Simulation summary

Compound, Space group, System, Functional, Remark, Result
Li3InGa, -, "(11-20) film, about 9 Å thick, with Hg for the outermost In", PBE, -, DOS within ~0.2 eV of E_F 0.375 states/eV per atom
IrCo6, C2/m, "(100) surface, 4.1 Å film", PBE, -, DOS within ~0.2 eV of E_F 1.004 states/eV per atom; spin polarization around the Fermi energy -58.02 %; largest atomic spin magnetic moment 1.810 Bohr magnetons
orthorhombic TaVH, #43, "(010) surface plane, 6.8 Å film", r2SCAN+rVV10, -, DOS within ~0.2 eV of E_F 0.715 states/eV per atom
monoclinic Li3Mg2, #12, "(110) surface plane, 9.1 Å film", r²SCAN, doubtful, DOS within ~0.2 eV of E_F 0.501 states/eV per atom
WMoSi4, Cmmm, "(010) surface, 15.7 Å film", AM05, -, DOS within ~0.2 eV of E_F 0.327 states/eV per atom
fluorite-type PtAl2, -, "(311) surface plane, 10.7 Å film", PBE, -, DOS within ~0.2 eV of E_F 0.470 states/eV per atom
ScSe, -, "(110)-oriented film, about 12 Å thick, with S for the outermost Se", PBEsol, -, DOS within ~0.2 eV of E_F 0.562 states/eV per atom
orthorhombic BaCaSi4, #20, "(110) surface plane, 6.5 Å film", PBEsol, doubtful, DOS within ~0.2 eV of E_F 0.402 states/eV per atom